WCo2 [#227], using the TaCo2 cell parameters by r2SCAN+rVV10 → magnetization M 1.39 μB per atom